Calculated properties

Ti8C4N (R-3m)
functional: phonons alone in r²SCAN, at 300 K
electronic mean free path ℓ at room temperature from r²SCAN, with any spin–orbit coupling correction included: 7.2 nm
phonon contribution to the electrical resistivity at room temperature at the r2SCAN level, with any spin-orbit coupling (SOC) correction included: 39.17 μΩ-cm

Ta2Si (ditantalum silicide) (I4/mcm, #140)
functional: the Boltzmann equation for a metal (on r²SCAN's electron-phonon coupling, with PBEsol's spin-orbit correction)
electronic mean free path ℓ at room temperature from r²SCAN, with any spin–orbit coupling correction included: 6.6 nm
phonon-limited electrical resistivity at room temperature: 39.43 μΩ-cm
r2SCAN resistivity of a square wire of width 8 nm at room temperature, including any spin-orbit correction: 46.6 μΩ-cm
Drude relaxation time at room temperature (r2SCAN, with any spin-orbit correction): 14.5 fs
resistivity anisotropy ρ_max/ρ_min (r2SCAN, with any spin-orbit correction): 1.52
phonon-limited resistivity at room temperature along the most conductive direction (r2SCAN, with any spin-orbit correction): 30.48 μΩ-cm
experimental value: resistivity = 124 μΩ cm (293 K)

Ti3Se (Cmcm)
functional: phonons alone in r²SCAN, at 300 K
electronic mean free path ℓ at room temperature from r²SCAN, with any spin–orbit coupling correction included: 3.0 nm
phonon-limited electrical resistivity at room temperature: 87.11 μΩ-cm

Pr3As2S (Immm, #71)
functional: phonons alone in r²SCAN, at 300 K
electronic mean free path ℓ at room temperature from r²SCAN, with any spin–orbit coupling correction included: 11.4 nm
phonon contribution to the electrical resistivity at room temperature at the r2SCAN level, with any spin-orbit coupling (SOC) correction included: 21.31 μΩ-cm

SrRh2Ge2 (I4/mmm)
functional: phonons alone in r²SCAN, at 300 K
electronic mean free path ℓ at room temperature from r²SCAN, with any spin–orbit coupling correction included: 14.8 nm
phonon-limited electrical resistivity at room temperature: 15.21 μΩ-cm

NbTa3C4 (Cmmm, #65)
functional: the Boltzmann equation for a metal (on r²SCAN's electron-phonon coupling, with PBEsol's spin-orbit correction)
electronic mean free path ℓ at room temperature from r²SCAN, with any spin–orbit coupling correction included: 3.5 nm
phonon contribution to the electrical resistivity at room temperature at the r2SCAN level, with any spin-orbit coupling (SOC) correction included: 23.46 μΩ-cm
r2SCAN resistivity of a square wire of width 8 nm at room temperature, including any spin-orbit correction: 28.5 μΩ-cm
Drude relaxation time at room temperature (r2SCAN, with any spin-orbit correction): 3.8 fs
resistivity anisotropy ρ_max/ρ_min: 1.11
phonon contribution to the resistivity at room temperature along the best-conducting axis: 22.32 μΩ-cm

rocksalt tin monoarsenide
functional: the Boltzmann equation for a metal (on r²SCAN's electron-phonon coupling, with PBEsol's spin-orbit correction)
electronic mean free path ℓ at room temperature from r²SCAN, with any spin–orbit coupling correction included: 10.1 nm
phonon-limited electrical resistivity at room temperature: 9.64 μΩ-cm
r2SCAN resistivity of a square wire of width 8 nm at room temperature, including any spin-orbit correction: 16.1 μΩ-cm
Drude relaxation time at room temperature (r2SCAN, with any spin-orbit correction): 6.6 fs
resistivity anisotropy ρ_max/ρ_min (r2SCAN, with any spin-orbit correction): 1.00
phonon-limited resistivity at room temperature along the most conductive direction (r2SCAN, with any spin-orbit correction): 9.64 μΩ-cm
experimental value: resistivity = 50 μΩ cm (298 K)

NiScSi (Pnma, #62)
functional: phonons alone in r²SCAN, at 300 K
electronic mean free path ℓ at room temperature from r²SCAN, with any spin–orbit coupling correction included: 5.4 nm
phonon-limited electrical resistivity at room temperature: 35.83 μΩ-cm

PrPd4Ag (F-43m)
functional: phonons alone in r²SCAN, at 300 K
electronic mean free path ℓ at room temperature from r²SCAN, with any spin–orbit coupling correction included: 5.2 nm
phonon-limited electrical resistivity at room temperature: 26.18 μΩ-cm

Sn2Te2Se (R-3m, #166)
functional: the Boltzmann equation for a metal (on r²SCAN's electron-phonon coupling, with PBEsol's spin-orbit correction)
electronic mean free path ℓ at room temperature from r²SCAN, with any spin–orbit coupling correction included: 2.9 nm
phonon-limited electrical resistivity at room temperature: 117.42 μΩ-cm
r2SCAN resistivity of a square wire of width 8 nm at room temperature, including any spin-orbit correction: 122.7 μΩ-cm
Drude relaxation time at room temperature (r2SCAN, with any spin-orbit correction): 4.9 fs
resistivity anisotropy ρ_max/ρ_min (r2SCAN, with any spin-orbit correction): 1.70
phonon-limited resistivity at room temperature along the most conductive direction (r2SCAN, with any spin-orbit correction): 101.33 μΩ-cm

Ta3B2 (P4/mbm, #127)
functional: the Boltzmann equation for a metal (on r²SCAN's electron-phonon coupling, with PBEsol's spin-orbit correction)
electronic mean free path ℓ at room temperature from r²SCAN, with any spin–orbit coupling correction included: 16.9 nm
phonon contribution to the electrical resistivity at room temperature at the r2SCAN level, with any spin-orbit coupling (SOC) correction included: 9.81 μΩ-cm
r2SCAN resistivity of a square wire of width 8 nm at room temperature, including any spin-orbit correction: 20.5 μΩ-cm
electron mean free time in the Drude model at room temperature: 23.8 fs
resistivity anisotropy ρ_max/ρ_min (r2SCAN, with any spin-orbit correction): 1.77
phonon-limited resistivity at room temperature along the most conductive direction (r2SCAN, with any spin-orbit correction): 6.98 μΩ-cm

In2PdCa (Cmcm, #63)
functional: phonons alone in r²SCAN, at 300 K
electronic mean free path ℓ at room temperature from r²SCAN, with any spin–orbit coupling correction included: 10.7 nm
phonon-limited electrical resistivity at room temperature: 15.81 μΩ-cm